DFT results

Calculations on Ni3Cr10O18 (P-3) with r2SCAN+U yield an E_above_hull of 51 meV/atom and a crystal density of 5.45 g/cm3.